r2SCAN+rVV10 gives the reaction Si-H* + MoOCl4 → Si-(MoOCl4·H)* on H-passivated 4H-SiC(0001) with one H atom per top-layer Si (0.98 nm² cell) (remark: on the hexagonally stacked one of this polytype's two terraces) a H–Mo separation at the saddle point for the bond that forms of 1.90 angstrom, an O–Si separation at the saddle point for the bond that forms of 2.13 angstrom, a Si–H separation at the saddle point for the bond that breaks of 1.76 angstrom, a lower bound on the imaginary frequency of the transition state of 232 1/cm and a zero-point correction to the activation energy measured from the separated reactants of -0.03 eV.